Simulation summary

B8 Ca2 H2 O15 [P$\bar{1}$, no. 2] / r2SCAN / E$_{hull}$: 0.0 meV/atom / cohesion energy: 6.36 eV atom⁻¹ / density ρ: 2.58 g/cc